Computed values

HfLa₂N₂Se₂ [I4/mmm]; r²SCAN+rVV10; enthalpy of formation -2.13 eV/atom
RuMnH₃ [R-3c]; DFT (r2SCAN); density ρ 6.71 g/cm^3; energy of cohesion 3.35 eV/atom; DOS at the Fermi level 0.262 per eV per atom